First-principles data

EuCdBr4 in P2/m, no. 10; r²SCAN+rVV10 (remark: the magnetic order is undecided); net spin moment: 1.2 Bohr magnetons per atom
H4SeO3I2 in P1; r²SCAN+D4; formation energy per atom: -0.7 eV/atom
Rb3CuCl5 in C2/c; r²SCAN+rVV10 (remark: the magnetic order is undecided); max. atomic moment: 0.57 Bohr magnetons; magnetization: 0.04 T; E(lowest non-FM order) − E(FM): 0.0 meV per magnetic atom
Cu2GaS2Br in I-4m2, no. 119, gap: HSE06, wavelength: 589, thickness: 500; PBE with spin-orbit coupling, by independent particles and with the shift to HSE06's gap, where absorption reaches 1 per μm; absorption onset (α = 1 μm⁻¹) with SOC: 1.67 eV
BaNdV2O6 in P4/mmm, no. 123; DFT (PBE) (remark: 4f moments left out); net spin moment: 0.0 Bohr magnetons per atom
Sr2SiSe4 in Pnma, no. 62; HSEsol; computed band gap Eg: 3.4 eV
BaPtS in Pnma, no. 62; DFT (PBE); formation energy per atom: -1.2 eV/atom
HfIrSn in F-43m, no. 216; DFT (PBE); formation energy per atom: -0.7 eV/atom